Simulation summary

| formula | symmetry | system | theory | remark | result | experiment |
|---|---|---|---|---|---|---|
| Ge5SSe3Te | #160 | (0001)-plane biaxial strain: -1% | hybrid DFT (HSE06) | - | theoretical minimum direct band gap 0.841 eV; total energy per atom referenced to zero strain 1.431 meV per atom; average in-plane normal stress (+ tensile, − compressive) -0.978 GPa | - |
| Hg2Cd4S3TeSe2 | #8 | - | hybrid DFT (HSE06) | - | theoretical minimum direct band gap 0.724 eV | - |
| GeSb2Se4 | #166 | under 1 GPa | HISS+SOC | - | theoretical minimum direct band gap 0.299 eV | - |
| AlTlCu2SeS3 | #1 | - | hybrid DFT (HSE06) | - | theoretical minimum direct band gap 1.177 eV | - |
| Ru2ZrGe | #225 | - | MS2 | - | theoretical minimum direct band gap 0.432 eV | - |
| BiNa2CsBr6 | #146 | - | r2SCANh | - | theoretical minimum direct band gap 4.571 eV | - |
| BiRb2SbO4 | #5 | - | optPBE-vdW | - | theoretical minimum direct band gap 1.997 eV | - |
| NiAs-type MgSe | - | (0001)-plane biaxial strain: +2% | DFT (LDA) | - | theoretical minimum direct band gap 1.888 eV | unstrained MgSe (zinc blende, F-43m): band gap 4.05 eV (300 K) |
| Mg2SnO4 | Cmc21 | at 5 GPa | hybrid DFT (HSE06) | - | theoretical minimum direct band gap 4.751 eV | - |
| Ga2Cs2As2O | #12 | [100]–[010] shear strain: +2.25% | hybrid DFT (HSE06) | - | theoretical minimum direct band gap 1.751 eV; total energy per atom referenced to zero strain 0.998 meV per atom; τ_shear 0.526 GPa | - |
| AuSr2Sb | #38 | - | hybrid DFT (HSE06) | doubtful | theoretical minimum direct band gap 0.359 eV | - |
| Ag2SrS2 | #141 | - | DFT (LDA) | - | theoretical minimum direct band gap 2.002 eV | - |
| Mg2Zn2HfSnO8 | C2/m | - | HSE12 | - | theoretical minimum direct band gap 4.935 eV | - |
| Cd2Mg2STe3 | #8 | (001)-plane biaxial strain: -1.2% | DD-r2SCANH | - | theoretical minimum direct band gap 2.561 eV | - |
| Ba2ZrPbO6 | Fm-3m | +0.5% uniaxial strain along [111] | PBEsol0 | - | theoretical minimum direct band gap 4.567 eV | - |
| WAlScO6 | #163 | - | DD-RSH-CAM | - | theoretical minimum direct band gap 5.447 eV | - |